We ran r²SCAN on La2Al2Ge3 (space group R-3m) and found that its volume is 25 Å³ per atom.

When orthorhombic Pt<sub>2</sub>Y<sub>3</sub>Ca (space group Pmc2<sub>1</sub>, No. 26) is calculated with r2SCAN+rVV10, the shear modulus is 22 GPa and the Young's modulus is 60 GPa.

When tetragonal Ga<sub>2</sub>Mg<sub>4</sub>Ca (space group P4<sub>2</sub>/mnm, No. 136) is calculated with linear response in r2SCAN, the electron-phonon coupling λ is 0.55.

We ran r²SCAN on monoclinic Th<sub>4</sub>Ce<sub>3</sub>O<sub>14</sub> (space group C2/m, No. 12) and found that its shear modulus is 85 GPa and its Young's modulus is 222 GPa.